Q: What does PBE give for the wurtzite cadmium(II) selenide(10-10) surface (space group P6_3mc) (11.4 Å thick film)?
A: The electron affinity is 4.56 eV.
Experiment gives CdSe (P63mc) an electron affinity of 4.95 eV (approximate value).